gas-phase reaction Ti(C5Me5)(OMe)3 + H2O → Ti(OH)(OMe)3 + C5Me5H | r²SCAN-D4//PBE0-D3(BJ) (remark: not checked against measurements) | reaction enthalpy at 298 K 13.9 kJ/mol
the gas-phase reaction Hf(CH3O)(MeCp)2(CH3) + cyclo[NHSiH2NHSiH2] → Hf(cyclo[NSiH2NHSiH2])(CH3O)(MeCp)(CH3) + MeCpH, second reactant: a molecular model of a silazane ring of two Si; surface modeled: silicon nitride; MeCpH: 1-methylcyclopentadiene | PW6B95-D3(BJ)//ωB97X-D3(BJ) (remark: not checked against measurements; a structure keeps a stray imaginary mode) | reaction enthalpy at 298 K 47.6 kJ/mol
gas-phase reaction Al(hfac)(CH3)2 → Al(CF2C(O)CHC(CF3)O)(CH3) + CH3F, hfac: hexafluoroacetylacetonate | optB88-vdW//PBE0-D3(BJ) (remark: not checked against measurements) | reaction enthalpy at 298 K 128.7 kJ/mol
gas-phase reaction HfCp(NMe2)3 + H2O → HfCp(NMe2)2(OH) + HNMe2 | PBE0-D3(BJ) (remark: not checked against measurements) | reaction enthalpy at 298 K -55.7 kJ/mol | reaction entropy at 298 K and 1 bar 30 J/(mol K)
gas-phase ligand exchange between SiH2Cl2 and BH3 to form SiH3Cl and BH2Cl | r²SCAN-D4//ωB97X-D3(BJ) (remark: not checked against measurements) | reaction enthalpy at 298 K -7.3 kJ/mol
the gas-phase reaction SnH3(nPr) → SnH4 + propene | PBE0-D3(BJ) (remark: not checked against measurements) | reaction enthalpy at 298 K 103.7 kJ/mol | reaction entropy at 298 K and 1 bar 139 J/(mol K)
gas-phase reaction SnH3(OEt) → SnH4 + MeCHO | r²SCAN-D4//PBE0-D3(BJ) (remark: not checked against measurements) | reaction enthalpy at 298 K 77.4 kJ/mol
gas-phase reaction ZnCl(OEt) → ZnCl(OH) + C2H4 | r²SCAN-D4//PBE0-D3(BJ) (remark: not checked against measurements) | reaction enthalpy at 298 K 58.2 kJ/mol
the gas-phase protolysis TiI4 + HCOOH → Ti(HCOO)I3 + HI | CCSD(T)//ωB97X-D3(BJ) (remark: the same calculation in ωB97M-V missed its lab check on transition metals' reaction enthalpies) | reaction enthalpy at 298 K 17.5 kJ/mol
gas-phase reaction Sr(OEt)2 → Sr(OH)(OEt) + C2H4 | CCSD(T)//PBE0-D3(BJ) (remark: not checked against measurements) | reaction enthalpy at 298 K 52.0 kJ/mol
gas-phase reaction cyclo[CH2CH2CH2CHCH] → CpH + H2 | RPBE//PBE0-D3(BJ) (remark: not checked against measurements) | reaction enthalpy at 298 K 79.2 kJ/mol
gas-phase ligand exchange between SiH2Cl2 and Al(C2H5)3 to form SiHCl2CH2CH3 and AlH(C2H5)2 | ωB97M-V//ωB97X-D3(BJ) (remark: not checked against measurements) | reaction enthalpy at 298 K -25.1 kJ/mol | Gibbs energy of reaction at 100 °C and 1 bar -28.0 kJ/mol | Gibbs energy of reaction at 200 °C and 1 bar -29.2 kJ/mol | Gibbs energy of reaction at 300 °C and 1 bar -30.6 kJ/mol | Gibbs energy of reaction at 400 °C and 1 bar -32.0 kJ/mol
gas-phase ligand exchange between WOF4 and BH3 to form WH(O)F3 and BH2F | PW6B95-D3(BJ)//ωB97X-D3(BJ) (remark: not checked against measurements) | reaction enthalpy at 298 K -20.3 kJ/mol
gas-phase reaction Al(iPr-amd)(CH3)2 → Al(iPr-amd)(CH3) + CH3, iPr-amd: N,N'-diisopropylacetamidinate | PBE0-D3(BJ) (remark: not checked against measurements) | reaction enthalpy at 298 K 345.5 kJ/mol | reaction entropy at 298 K and 1 bar 152 J/(mol K)
protolytic elimination of CH4 from Si(CH3)4 + HCOOH to form Si(CH3)3(OCHO) in the gas phase | ωB97M-V//ωB97X-D3(BJ) | reaction enthalpy at 298 K -109.7 kJ/mol | Gibbs energy of reaction at 100 °C and 1 bar -106.5 kJ/mol | Gibbs energy of reaction at 200 °C and 1 bar -105.2 kJ/mol | Gibbs energy of reaction at 300 °C and 1 bar -103.8 kJ/mol | Gibbs energy of reaction at 400 °C and 1 bar -102.3 kJ/mol
gas-phase reaction Al(CH3CH(CH2)CH3)F2 → Al(CH3CHCH2)F2 + CH3 | rev-vdW-DF2//PBE0-D3(BJ) (remark: not checked against measurements) | reaction enthalpy at 298 K 321.0 kJ/mol
MoCl5 + SiF2 → Mo(SiClF2)Cl4 (insertion, gas phase) | PW6B95-D3(BJ)//ωB97X-D3(BJ) (remark: the same calculation in ωB97M-V missed its lab check on transition metals' reaction enthalpies) | reaction enthalpy at 298 K -184.8 kJ/mol
the gas-phase reaction TiCp(OMe)3 + SiH4 → TiCpH(OMe)2 + SiH3(OMe) | ωB97M-V//PBE0-D3(BJ) (remark: not checked against measurements) | reaction enthalpy at 298 K 32.4 kJ/mol | Gibbs energy of reaction at 298 K and 1 bar 26 kJ/mol | Gibbs energy of reaction at 500 K and 1 bar 21 kJ/mol | Gibbs energy of reaction at 700 K and 1 bar 16 kJ/mol
gas-phase reaction Mo(OtBu)6 → Mo(OH)(OtBu)5 + Me2C=CH2 | PBE0-D3(BJ) (remark: not checked against measurements) | reaction enthalpy at 298 K 61.3 kJ/mol | reaction entropy at 298 K and 1 bar 202 J/(mol K)
gas-phase reaction BiH2(NHtBu) → BiH2(NH2) + Me2C=CH2 | CCSD(T)//PBE0-D3(BJ) (remark: not checked against measurements) | reaction enthalpy at 298 K 66.1 kJ/mol
gas-phase reaction Ti(CH3)2Cp2 → TiCp2 + C2H6 | r²SCAN+rVV10//PBE0-D3(BJ) (remark: not checked against measurements) | reaction enthalpy at 298 K 36.6 kJ/mol
gas-phase abstraction Ru(C6H6)(chd) + H → Ru(cyclo[CH2CHCHCHCHCH])(C6H6) + H2, chd: 1,3-cyclohexadiene | PBE0-D3(BJ)//ωB97X-D3(BJ) (remark: the same calculation in ωB97M-V missed its lab check on transition metals' reaction enthalpies) | reaction enthalpy at 298 K -67.6 kJ/mol
gas-phase silylation Ir(acac)(CO)2 + SiH4 → Ir(SiH3)(CO)2 + Hacac, Hacac: acetylacetone (enol), acac: acetylacetonate | ωB97M-V//ωB97X-D3(BJ) (remark: not checked against measurements) | reaction enthalpy at 298 K 133.5 kJ/mol | Gibbs energy of reaction at 100 °C and 1 bar 109.1 kJ/mol | Gibbs energy of reaction at 200 °C and 1 bar 102.5 kJ/mol | Gibbs energy of reaction at 300 °C and 1 bar 95.8 kJ/mol | Gibbs energy of reaction at 400 °C and 1 bar 89.2 kJ/mol
silylation channel of the gas-phase MoO2F2 + Si2H6 reaction leading to MoO2(SiH3)F + SiH3F | CCSD(T)//ωB97X-D3(BJ) (remark: not checked against measurements; a species has a lower, rearranged form) | reaction enthalpy at 298 K -26.1 kJ/mol